[HSE06] ordered Hf0.5Ti0.5ZrNiSi3 (space group No. 8) (remark: doubtful: it includes the strain energy of another functional's geometry): enthalpy of formation = -0.47 eV atom⁻¹